Crystal, Space group, Method, Result
potassium zinc orthophosphate, Pna21, DFT-r2SCAN, average volume of potassium atoms by Bader partitioning 19.9 Å3; average volume of zinc atoms by Bader partitioning 10.9 Å3; average volume of phosphorus atoms by Bader partitioning 2.8 Å3; average volume of oxygen atoms by Bader partitioning 16.6 Å3
magnesium chromium antimonide Mg14CrSb, P-6m2, DFT-r2SCAN, average volume of magnesium atoms by Bader partitioning 13.2 Å3; average volume of chromium atoms by Bader partitioning 55.7 Å3; average volume of antimony atoms by Bader partitioning 50.3 Å3
intermetallic YAu8Al4, I4/mmm, DFT-r2SCAN, average volume of yttrium atoms by Bader partitioning 14.8 Å3; average volume of gold atoms by Bader partitioning 23.4 Å3; average volume of aluminum atoms by Bader partitioning 6.7 Å3
intermetallic Li15Pd4, I-43d, DFT-r2SCAN, average volume of lithium atoms by Bader partitioning 4.0 Å3; average volume of palladium atoms by Bader partitioning 59.6 Å3